rev-vdW-DF2 on r2SCAN+rVV10 geometries predicts that the reaction Ge-Ge + CH3OH → Ge-OCH3 + H-Ge of one molecule with one Ge-Ge bond in GeSe with an amorphous structure (single reaction site chosen for low E_TS, 2.55 Å bond, first shell of attacked Ge: 1 Se and 3 Ge, of leaving Ge: 3 Se and 1 Ge, θ at the leaving atom = 110°, 110° and 127° relative to the bond) (remark: the same calculation in r2SCAN+rVV10 missed its lab check on reaction energies; a learned potential made the glass; other bonds change too) has a reaction energy relative to the gas-phase molecule and the pristine glass (negative = exothermic) of 0.89 eV. rev-vdW-DF2 predicts that HCHO* → CH2* + O* on acac-precovered Rh(111) (1.9 acac/nm²) (1.57 nm² cell, acac: acetylacetonate) (remark: not checked against measurements) has a surface reaction energy ΔE, each adsorbate in its own cell of -0.17 eV. RPBE//rev-vdW-DF2 gives the surface reaction SiHCl3* → SiHCl2* + Cl* on silicon-terminated CoSi2(111) precovered with 6.3 CH2CHCH2/nm² (1.12 nm² surface supercell) (remark: not checked against measurements; the surface itself rearranges; the layer rearranges into a higher form than its reference, and a lower one may exist; an adsorbed state may be short-lived; the search may have missed a lower arrangement of the layer) a surface reaction energy ΔE, each adsorbate in its own cell of 1.56 eV. rev-vdW-DF2 predicts that SiH4* + F* → SiH3* + HF* at the Si-terminated (10-12) facet of NbSi2 with 16.3 F per nm² already preadsorbed (1.53 nm² surface supercell) (remark: not checked against measurements; the surface itself rearranges; it may split as it lands; the layer rearranges into a higher form than its reference, and a lower one may exist; the layer has a lower arrangement that the search missed; may include a further rebuilding of the surface) has a surface reaction energy ΔE, each adsorbate in its own cell of 1.35 eV. RPBE//r2SCAN+rVV10 gives the reaction O-Sn(iPr)(NMe2)2* + H2O → O-Sn(iPr)(NMe2)(OH)* + HNMe2 (co-reactant's ligand exchange; following O-H* + Sn(iPr)(NMe2)3 → O-Sn(iPr)(NMe2)2* + HNMe2; the grafted Sn is bonded to one O of the surface) on hydroxylated rutile SnO2(110) (4.7 terminal OH nm⁻², 4.7 bridging OH nm⁻²) (surface cell area 1.29 nm²) (remark: not checked against measurements; charge probably enters the slab's conduction band, so it's sensitive to the k-mesh and method; sensitive to the slab's thickness) an energy of the separated products relative to the separated reactants, at the best site found of -0.65 eV. r2SCAN+rVV10 gives the reaction Ga-O + H2S → Ga-SH + H-O of one molecule with one Ga-O bond in Ga2O3 with an amorphous structure (single reaction site picked for a low TS: breaking bond 1.91 Å, first shell of attacked Ga 5 O, first shell of leaving O 3 Ga, angles to the bond at leaving atom 120° and 121°) (remark: this method missed its lab check on reaction energies; a learned potential made the glass; other bonds change too; the search is unsure in glasses with a metal; the attacked bond doesn't fully break) a reaction energy relative to the gas-phase molecule and the pristine glass (negative = exothermic) of 0.38 eV. r2SCAN+rVV10 predicts that the reaction Si-CH3 + H2S → Si-SH + CH4 of one molecule with one Si-CH3 bond in OSG network (SiCOH) of composition Si22C22O33H66 with as many CH3 groups as silicon atoms (representative scissile bond of 1.85 Å, attacked Si center bearing 3 O and 1 C, departing C bearing 3 H and 1 Si, angled 110°, 111° and 112° from that bond) (remark: this method missed its lab check on reaction energies; the glass is a bond-switching model) has a reaction energy E_rxn (w.r.t. the isolated molecule and bare glass, by-product outgassed, negative if downhill) of -0.72 eV. RPBE//r2SCAN+rVV10 gives the ligand transfer F* + AlCl2(CH3) → Cl* + AlFCl(CH3), which hands Cl to a top Al atom (originally bonded to 3 O and 3 F) on fluorinated alpha-Al2O3(0001), 15.3 F/nm² (surface unit cell of 1.37 nm²) (remark: not checked against measurements; a surface atom is also pulled from its site) a reaction energy with products still adsorbed, relative to the separated reactants of 1.02 eV. optB88-vdW//rev-vdW-DF2 gives the reaction Al(CH3)3* → Al(CH3)2* + CH3* on Al/Ni-terminated NiAl(110) precovered with 3.7 (Cp) per nm² (1.64 nm² cell) (remark: this method puts whole depositions too far uphill; it may split as it lands; an adsorbed state may be short-lived) a surface reaction energy ΔE, each adsorbate in its own cell of 0.32 eV. optB88-vdW//rev-vdW-DF2 gives the reaction Hf(Cp)* → Hf* + (Cp)* on Si-terminated HfSi(210) (axes b < c < a) (remark: this method puts whole depositions too far uphill) a surface reaction energy ΔE, each adsorbate in its own cell of 1.45 eV. r2SCAN+rVV10//rev-vdW-DF2 gives H transfer from adsorbed CH3OH to adsorbed acac, giving Hacac* + CH3O*, on Ir(100) (Hacac: acetylacetone (enol), acac: acetylacetonate) (remark: not checked against measurements) a surface reaction energy ΔE, each adsorbate in its own cell of -0.42 eV. r2SCAN+rVV10 predicts that the reaction P-O + CH3OH → P-OCH3 + H-O of one molecule with one P-O bond in phosphosilicate glass (PSG) with P:Si = 1:8 (Si32P4O74 model) (for cleavage of one typical 1.56 Å bond between the P under attack (bound to 4 O) and the departing O (bound to 1 P and 1 Si, bond angle 124°)) (remark: this method missed its lab check on reaction energies; the glass is a bond-switching model; the search may have missed a lower form) has a reaction energy relative to the gas-phase molecule and the pristine glass (negative = exothermic) of 1.23 eV. rev-vdW-DF2 predicts that the reaction Ni(tmeda)Cl* + Al(CH3)3Cl* → Ni(tmeda)(CH3)Cl* + Al(CH3)2Cl* on Ni(111) (tmeda: tetramethylethylenediamine) (remark: this method puts whole depositions too far uphill; a bond is so stretched that an adsorbate may be little more than its pieces; a pose with a barely broken bond is lower) has a surface reaction energy ΔE, each adsorbate in its own cell of 0.58 eV. optB88-vdW//rev-vdW-DF2 predicts that the reaction NiCp(NO)* → Ni(Cp)* + NO* on Al-terminated Ni2Al3(10-11) (remark: this method puts whole depositions too far uphill) has a surface reaction energy ΔE, each adsorbate in its own cell of -2.36 eV. rev-vdW-DF2 predicts that the step COOH* → CO* + OH* on the (131) surface of C54-TiSi2 (a < b < c) with Si/Ti termination (remark: not checked against measurements) has a surface reaction energy ΔE, each adsorbate in its own cell of -1.25 eV. RPBE//r2SCAN+rVV10 predicts that the ligand transfer F* + SiHCl(CH3)2 → Cl* + SiHF(CH3)2, which hands Cl to a top Li atom (originally bonded to 5 F) on LiF(100) (1.18 nm² cell) (remark: not checked against measurements; the product has a lower form) has a net reaction energy including product desorption, relative to the separated reactants of 1.20 eV and a product desorption energy of 0.13 eV.